First-principles data

When Ac2InSe4Br (Pbam) is calculated with r²SCAN+rVV10, the theoretical Eg is 1.15 eV.